a-InGaZnO$_{4}$ containing one V_O (cooling rate = 270 K/ps), averaged over sites
functional: DFT (r2SCAN)
remark: a learned potential made the glass; not checked against measurements
lowest single-hop barrier, charge +2, vacancy moving: 0.67 eV